Q: What does r2SCAN+rVV10 on rev-vdW-DF2 geometries give for an ordered monolayer of the alcohol C8H18O (R-OH → RO* + H*, R = octyl, H* on a surface anion) on bare (110) surface of RuO2 (remark: this kind of calculation missed its lab check; r2SCAN+rVV10's magnetism here may be an artefact; at one density or more, protons moved, so the layer isn't quite the equation's product; at one density or more, without spin, though the layer may be magnetic)?
A: The surface density that minimises the energy per adsorbed molecule (2.55, 3.4 and 5.1 compared) is 2.55 molecules/nm².

Q: What does r2SCAN on r2SCAN+rVV10 geometries give for a Si atom (in Cl2Si; bonded to 2 Cl, and to 2 O of the surface) of the adsorbed product of the step SiCl3* → SiCl2* + Cl* (earlier: Si2Cl6 dissociates at its bond to SiCl3; SiCl3 = trichlorosilyl) on pristine monoclinic HfO2(-111) (surface coverage 0.76 nm⁻²) (remark: the product may have lower forms)?
A: The Bader charge on Si in the ground state is 3.06 e, the Bader charge of Si with the core hole (hole charge included) is 2.88 e and the screening electrons gained by the adsorbate with the core hole (Bader count, which overstates charge transfer) is 0.46.

Task: estimate the HSE06-D3(BJ)//r2SCAN+rVV10 result for the etch reaction MgF2(s) + 2 PEt3(g) → MgF2(PEt3)2(g) of MgF2 in its bulk form in P42/mnm (remark: only r2SCAN+rVV10 has a lab check's verdict).
Answer: overall ΔE per removed atom 1.98 eV

Q: What does r2SCAN on HSE06 geometries give for S on O's site next to a vacancy of O in α-quartz SiO2 in P3221 (charge -1, spin 1/2, about C1 symmetry, nucleus: Si with 4 O at 1.58 to 1.62 Å, 5.18 Å from the atom with the most spin) (remark: a lower, rearranged state exists; the isotropic part lacks core polarization)?
A: The ²⁹Si isotropic hyperfine coupling constant is -18.5 MHz and the axial component b of the ²⁹Si hyperfine tensor (A∥ = a + 2b) is -1.32 MHz.

Task: estimate the r2SCAN+rVV10 result for a single W adatom on Cu(100) with a quarter monolayer of N (remark: the added element's arrangement is assumed).
Answer: adatom–N bond length (shortest) at the lowest-barrier diffusion transition state 1.74 Å, zTS − z_top(clean) for the lowest-barrier hop 1.33 Å, q_Bader(TS), lowest-barrier hop 0.91 e and unsigned Hirshfeld spin moment of the adatom in the transition state for the easiest hop 1.80 μB

Task: estimate the rev-vdW-DF2 result for SiHI2 adsorbed on Si-terminated CoSi2(111) precovered with 3.6 CO per nm² (1.12 nm² cell) (remark: this method missed its lab check on clean surfaces; an adsorbed state may be short-lived).
Answer: change in adsorption energy relative to the clean surface (positive = weaker binding) 0.32 eV

Q: What does G0W0@ωB97X-D3(BJ)//ωB97X-D3(BJ) give for gaseous IrF3(NH2) (name: amidotrifluoroiridium) (remark: not checked against measurements)?
A: The binding energy of occupied level 19, counted from the highest, with levels of like energy grouped is 17.3 eV, the binding energy of occupied level 20, counted from the highest, with levels of like energy grouped is 17.8 eV, the binding energy of occupied level 21, counted from the highest, with levels of like energy grouped is 18.0 eV, the binding energy of occupied level 22, counted from the highest, with levels of like energy grouped is 18.5 eV, the binding energy of occupied level 23, counted from the highest, with levels of like energy grouped is 18.7 eV and the binding energy of occupied level 24, counted from the highest, with levels of like energy grouped is 19.2 eV.

Task: estimate the HISS + transition-state theory with a kT/h prefactor result for V_O near the GeO2/Ge(001) interface (0.6 Å into the amorphous GeO2 from interface 1, total charge 0, reaction: among the atoms of Ge-Ge + NH3, a step that breaks N-H and forms Ge-H) (remark: one path at one site in one model; a more direct path may be much lower; an end point may not be fully relaxed; the path dips below its start; not checked against measurements).
Answer: base-10 logarithm of the zero-point-corrected forward rate in s⁻¹ at 125 °C 10.7 and base-10 logarithm of the zero-point-corrected forward rate in s⁻¹ at 400 °C 11.8

Task: estimate the HSE06 on r2SCAN geometries result for an In atom (bonded to 5 O; 2.43 Å from the defect) at an O vacancy (charge +2; the missing O was bonded to 4 In and 1 Zn; nearest metals Zn at 2.3 Å, In at 2.4 Å, In at 2.4 Å, In at 2.5 Å and In at 2.8 Å) in amorphous oxide of In and Zn in the atomic ratio 2:1 (remark: such values missed their lab check, which had only other elements; a learned potential made the glass; includes a lasting rearrangement of the glass; the sign means little, as η is near 1).
Answer: C_Q(¹¹⁵In) -309 MHz

Q: What does LAK ΔSCF on r2SCAN geometries give for a Zn atom (neighbours O at 1.92, 2.00 and 2.02 Å; H at 1.67 Å; nearest metal Zn at 2.86 Å; 1.67 Å from the defect) at interstitial H (charge -1; as H on metal; nearest metals Zn at 1.7 Å, In at 2.0 Å, Zn at 2.8 Å, In at 3.3 Å and Zn at 3.4 Å) in a-In–Ga–Zn–O with cation ratio In:Ga:Zn = 1:1:4 (remark: not checked against measurements; a learned potential made the glass; usually not the lowest form at this charge; without the cell's charged background, about 0.2 eV higher per unit of positive charge)?
A: The Zn 2p binding energy relative to the average for zinc in the defect-free film is 0.14 eV.

Task: estimate the RPBE result for Zn5/Co(0001) (best structure from the search, no reaction with the substrate) (remark: the same calculation in r2SCAN+rVV10 missed its lab check; a larger cell may hold a lower, longer shape).
Answer: binding energy per atom relative to isolated adatoms (positive = bound) 0.09 eV, ΔE for detaching one adatom to infinite separation on the surface 0.17 eV, E_f/atom, referenced to the bulk metal -0.27 eV, average binding energy per atom of the supported cluster, free-atom reference (positive = bound) 1.01 eV and energy cost of dividing into two surface-bound clusters with 3 and 2 atoms 0.28 eV

Task: estimate the rev-vdW-DF2 result for the dissociation of adsorbed MoN(PF3) into adsorbed Mo(PF3) and N on Mo/N-terminated β-Mo2N(001) (remark: this method puts whole depositions too far uphill; a ligand is bound by another atom than usual).
Answer: reaction energy E_rxn, non-interacting separate adsorbates 0.07 eV

Task: estimate the G0W0@ωB97X-D3(BJ)//ωB97X-D3(BJ) result for gaseous Ti(vinyl)(NMe2)3 (name: tris(dimethylamido)(vinyl)titanium) (remark: not checked against measurements).
Answer: binding energy of occupied level 7, counted from the highest, with levels of like energy grouped 13.0 eV, binding energy of occupied level 8, counted from the highest, with levels of like energy grouped 13.8 eV, binding energy of occupied level 9, counted from the highest, with levels of like energy grouped 14.5 eV, binding energy of occupied level 10, counted from the highest, with levels of like energy grouped 14.9 eV, binding energy of occupied level 11, counted from the highest, with levels of like energy grouped 15.2 eV and binding energy of occupied level 12, counted from the highest, with levels of like energy grouped 15.5 eV

Task: estimate the DD-r2SCAN result for Si on Hf's site next to W on Hf's site in HfZrO4 in Pc (an ordered alloy, in its lowest form at each charge) (remark: not checked against measurements).
Answer: relaxation volume in charge state 0 -0.4 Å^3

Task: estimate the HSE06 on r2SCAN geometries result for interstitially incorporated W in amorphous Ta3N5 (defect charge +3, EF at mid-gap, mean over cells (lowest-energy site in each)) (remark: not checked against measurements; a learned potential made the glass; charge or spin leaves the guest in some cells; the glass settled further in some cells; an electronic state is unsure).
Answer: solution energy (atomic W reference) -10.92 eV

Q: What does BEEF-vdW on rescaled rev-vdW-DF2 geometries give for subsurface interstitial H under the Al-terminated θ-CuAl2(001) surface (1.4 H atoms/nm², most stable site 2.15 to 5 Å deep) (remark: the same calculation in rev-vdW-DF2 missed its lab check on pure metals)?
A: The H solution energy relative to half a gas-phase H2 molecule (negative if exothermic) is 0.55 eV and the energy relative to adsorbed H is 0.56 eV.

Q: What does r²SCAN give for an O atom (bonded to 1 In, 1 Ga and 2 Zn; 3.93 Å from the defect) at interstitial H (charge +1; as a hydroxyl; nearest metals Zn at 2.5 Å, Zn at 2.6 Å, Ga at 3.3 Å, Zn at 3.4 Å and In at 3.4 Å) in amorphous InGaZnO4 of low density (5.24 g/cm³) (remark: such values missed their lab check; a learned potential made the glass; includes a lasting rearrangement of the glass; the sign means little, as η is near 1)?
A: The nuclear quadrupole coupling constant C_Q of ¹⁷O is -3.16 MHz and the electric field gradient asymmetry parameter is 0.98.

Q: What does HSE give for cobalt at an interstitial site in MgO in Fm-3m (in the lowest-energy configuration along its migration path) (remark: a rival form or path lies close; the supercell may bias an open shell's anisotropy; not checked against measurements)?
A: The diagonal component of the isotropic elastic dipole tensor, P11 = P22 = P33 (charge state +1, EF at VBM, positive for lattice expansion) is 23.3 eV.

Task: estimate the r2SCAN on r2SCAN+rVV10 geometries result for the reaction Sn-O + H2O → Sn-OH + H-O of one molecule with one Sn-O bond in a-ZnSnO3 (lowest-lying among such bonds considered) (remark: barely checked against measurements; a learned potential made the glass; probably about 0.2 eV too low, to judge by coupled cluster on molecules; the search is unsure in glasses with a metal; the molecule may have easier ways to react; the attacked bond doesn't fully break).
Answer: relative TS energy ΔETS (w.r.t. the gas-phase reactant and guest-free glass) 0.51 eV

Task: estimate the r2SCAN on HSE06 geometries result for S on O's site in β-Ga2O3 in C2/m (charge +1, spin 1/2, on the O site with 3 Ga at a mean 1.91 Å, about C1 symmetry, nucleus: Ga with 6 O at 1.92 to 2.06 Å, 3.25 Å from the atom with the most spin) (remark: this charge is never the stable one; the isotropic part lacks core polarization; in a test radical the isotropic part was over 25% off the all-electron value).
Answer: Fermi contact term for ⁶⁹Ga -25.6 MHz and ⁶⁹Ga anisotropic hyperfine parameter b (A∥ = a + 2b) -0.45 MHz

Q: What does ωB97M-V//ωB97X-D3(BJ) give for gaseous Ga(NH2)(NHtBu)2 (name: amidobis(tert-butylamido)gallium) (remark: not checked against measurements; the ion is at best metastable)?
A: The electron affinity (adiabatic) is -0.11 eV and the VDE (anion) is 1.06 eV.

Q: What does RPBE + transition-state theory with r2SCAN vibrations give for the Ti adatom on Si-terminated C54 TiSi2(011) (top atoms shifted to the lowest form found in the cut's own cell, with a the shortest axis and c the longest) (remark: the same calculation in r2SCAN missed its lab check on pure metals' adatoms; its lowest form is Si vacancy plus Si adatom plus Ti adatom; a lower path may exist; a lower form of the defect may exist; uses lower magnetic states in which it wasn't relaxed; this form of the face wouldn't be stable in equilibrium)?
A: The decimal logarithm of the defect diffusivity in cm²/s for surface migration along [-100] at 300 °C is -12.7, the lg(δD) for surface mass transport parallel to [-100], δD in cm³/s, T = 100 °C, stoichiometric crystal is -32.2, the lg(δD) for surface mass transport parallel to [-100], δD in cm³/s, T = 300 °C, stoichiometric crystal is -24.3 and the lg(δD) for surface mass transport parallel to [-100], δD in cm³/s, T = 400 °C, stoichiometric crystal is -22.1.

Q: What does G0W0@ωB97X-D3(BJ)//ωB97X-D3(BJ) give for gaseous CrO2Me2 (name: dimethyldioxochromium) (remark: not checked against measurements)?
A: The binding energy of occupied level 1, counted from the highest, with levels of like energy grouped is 11.1 eV, the binding energy of occupied level 2, counted from the highest, with levels of like energy grouped is 11.3 eV, the binding energy of occupied level 3, counted from the highest, with levels of like energy grouped is 11.5 eV, the binding energy of occupied level 4, counted from the highest, with levels of like energy grouped is 12.8 eV, the binding energy of occupied level 5, counted from the highest, with levels of like energy grouped is 13.1 eV and the binding energy of occupied level 6, counted from the highest, with levels of like energy grouped is 13.9 eV.

Task: estimate the HSE06-D3(BJ)//r2SCAN+rVV10 result for the etch step (*Si)(*SiH)2Si• + CH3Cl(g) → (*Si)(*SiH)2SiCl + CH3(g) (the dangling bond taking Cl from CH3Cl) on Si(110) surface with each topmost Si atom bonded to one H atom (1.25 nm² slab model) (remark: this method missed its lab check on barriers; semilocal DFT tends to lower or remove radicals' barriers).
Answer: forward barrier from the adsorbed state 0.42 eV, TS energy relative to isolated reactants 0.18 eV, reverse activation energy relative to the adsorbed products 0.76 eV and overall energy barrier (largest increase from any state to a subsequent one, including desorption) 0.42 eV